DFT results

SG4 run on AgPd (P4/mmm), m/n superlattice, m = 3, n = 3 finished: electronic DOS in a window of about ±0.4 eV centered on the Fermi energy = 0.904 states/eV per atom
PBEsol+SOC run on Ag3Co (I4/mmm) (remark: not the ground state) finished: electronic DOS in a window of about ±0.2 eV centered on the Fermi energy = 1.225 states/eV per atom, highest spin magnetic moment among all atomic sites = 1.747 Bohr magnetons, largest single-atom μ_orb (magnitude) = 0.230 Bohr magnetons
EAM (force field) run on Zr2PdAl2 (P4/mbm) finished: volume = 19.4 Å³ per atom
DFT (PBEsol) run on MgCdS2 (R3m), (0001) in-plane biaxial strain of -0.75% finished: volume = 23.5 Å³ per atom
r²SCAN+D4 run on Cd2ZnSe2Te (Imm2) finished: calculated band gap = 0.98 eV
r2SCAN meta-GGA run on Ca3SeC3 (P-6m2) finished: formation enthalpy = -0.81 eV/atom
r²SCAN+SOC run on SnSi4Ge2C (Pm), biaxially strained by +2% in the (001) plane, cell otherwise fixed finished: electronic DOS in a window of about ±0.2 eV centered on the Fermi energy = 0.097 states/eV per atom, E(ε) − E(0) = 10.16 meV atom⁻¹, average in-plane normal stress (+ tensile, − compressive) = 3.985 GPa
SG4 run on Cs2KNaOAt2 (Immm) finished: volume = 39.4 Å³ per atom
DFT (PBEsol) run on BaZnGa2Mg (I-4m2) finished: bulk modulus = 47 GPa
r²SCAN+D3(BJ)-ATM run on BaRhO6I (P312) finished: formation enthalpy = -1.35 eV/atom
r2SCAN meta-GGA run on Pd2AuCu3 (P4/mmm) finished: theoretical density = 12.21 g/cm^3, average nearest-neighbour interatomic distance = 2.594 Å, a = 3.046 Å, unit-cell edge length c = 8.804 Å, ⟨d⟩ from the Au site to its 14 NNs = 2.805 Å
rev-vdW-DF2 run on Rb3TlCl4 (I4/mmm) finished: formation enthalpy = -1.90 eV/atom
DFT-LDA run on TiPtS2Se2 (P-3m1), under 1.5 GPa finished: electronic DOS in a window of about ±0.2 eV centered on the Fermi energy = 0.256 states/eV per atom
MACE-MPA-0 (machine-learned potential) run on LaSe2 (lanthanum diselenide) (Immm), (010) in-plane biaxial strain of +2.25% finished: E(ε) − E(0) = 6.019 meV atom⁻¹, average in-plane normal stress (+ tensile, − compressive) = 1.396 GPa
AM05 run on TiS (P-6m2) finished: electronic DOS in a window of about ±0.2 eV centered on the Fermi energy = 0.197 states/eV per atom, mean Fermi speed = 2.176 10⁵ m/s
r²SCAN+SOC run on ZrIr2Zn (P4/mmm), (110) in-plane biaxial strain of -0.75% finished: volume = 15.4 Å³ per atom